| compound | space group | functional | E_f [eV per atom] |
|---|---|---|---|
| YRhGaSb3 (yttrium rhodium gallium antimonide) | I4/mmm | r2SCAN+rVV10 | -0.69 |
| BaCaSn2Sb4 (barium calcium tin antimonide) | Cmme | r²SCAN | -0.57 |
| CrP2N5 | P4/nmm | r2SCAN+rVV10 | -0.34 |
| MoTcBr7 (molybdenum technetium bromide) | P-1 | r2SCAN+rVV10 | -0.65 |
| K-Al-Bi compound KAlBi | Pbcm | r²SCAN | -0.30 |
| Ni2Pd9AlTe2 (nickel palladium aluminum telluride) | P4/mmm | r²SCAN | -0.30 |
| BeWN2 (beryllium tungsten nitride) | R3m | r²SCAN | -0.91 |
| W-Cu compound WCu | Pbcm | r²SCAN | 0.07 |
| K3Na(SeS)(CO3) | P31m | r²SCAN | -1.56 |
| Ca-In compound CaIn2 | Imma | r²SCAN | -0.53 |
| Li-In-Sn compound Li3In3Sn5 | P-42m | r2SCAN+rVV10 | -0.22 |
| Bi2Ni2O5 | P21/c | r2SCAN+U+rVV10 | -1.22 |
| HfFe4As4 (hafnium iron arsenide) | P-3m1 | r2SCAN+rVV10 | -0.27 |
| TiRuS3 (titanium ruthenium sulfide) | P-1 | r2SCAN+rVV10 | -1.15 |
| Sr5PtC2S2 | Cmcm | r²SCAN | -1.18 |
| MnFeSc2O6 | R3m | r2SCAN+U | -2.85 |